Computed values

The (101̄0) facet of trigonal HfZr₂Ru₃ (space group #164) (film 11.8 angstroms in thickness) was studied in GGA-PBEsol, where its surface energy equals 2.60 J/m^2.
Within SevenNet-l3i5 (machine-learned potential), the (110) surface of RuCoGa2 (space group Fm-3m) (4.1 Å film) is found to have a surface energy of 1.53 J/m^2.
The (010) facet of orthorhombic CoPt₃Ni₂ (space group #65) (film 5.7 angstroms in thickness) was studied in PET-OMat-S (machine-learned potential), where its surface energy equals 2.21 J/m^2.
Within HISS, the (11-20) surface of NiCu2Al (space group R3m) (7.9 Å film) (remark: doubtful: it includes the strain energy of another functional's geometry) is found to have a surface energy of 1.56 J/m^2.
The (100) facet of tetragonal B₅N₄P (space group #82) (film 9.0 angstroms in thickness) was studied in r2SCAN+D4, where its surface energy equals 3.30 J/m^2.
Within r²SCAN, the (100) facet of tetragonal SrZn₂Al₂ (space group #139) (film 6.3 angstroms in thickness) is found to have a surface energy of 1.08 J/m^2.
Within r2SCAN+SOC, the (001) facet of orthorhombic TaIr (space group #51) (film 9.6 angstroms in thickness) (remark: doubtful: it includes the strain energy of another functional's geometry) is found to have a surface energy of 2.45 J/m^2.
The (100) facet of tetragonal ThP₂S₆ (space group #84) (film 13.9 angstroms in thickness) was studied in r²SCAN, where its surface energy equals 0.30 J/m^2.
The (110) surface of CaRhZn (space group Pnma) (11.1 Å film) was studied in HSE (remark: doubtful: it includes the strain energy of another functional's geometry), where its surface energy equals 1.14 J/m^2.
Within r²SCAN, the (101̄0) facet of trigonal Mg₂In₇ (space group #162) (film 10.3 angstroms in thickness) is found to have a surface energy of 0.52 J/m^2.
Within r²SCAN, the (100) facet of monoclinic GaAl₂N₃ (space group #12) (film 18.5 angstroms in thickness) is found to have a surface energy of 1.28 J/m^2.
The (101̄0) facet of hexagonal Mg₃RhPt₂In₃ (space group #189) (film 20.0 angstroms in thickness) was studied in GGA-PBEsol, where its surface energy equals 1.22 J/m^2.
The (001) facet of orthorhombic MgZrRh (space group #62) (film 12.2 angstroms in thickness) was studied in DFT-LDA (remark: doubtful: it includes the strain energy of another functional's geometry), where its surface energy equals 2.05 J/m^2.
The (010) facet of orthorhombic Pd₂PtGe₂ (space group #36) (film 6.8 angstroms in thickness) was studied in r²SCAN, where its surface energy equals 0.93 J/m^2.
Within HSE, the (001) surface of Pb2RuBiO6 (space group P21/c) (16.6 Å film) (remark: not the ground state) is found to have a surface energy of 0.31 J/m^2.
The (110) surface of Fe5Pt4Pd (space group P4/mmm) (5.7 Å film) was studied in GGA-PBEsol, where its surface energy equals 2.47 J/m^2.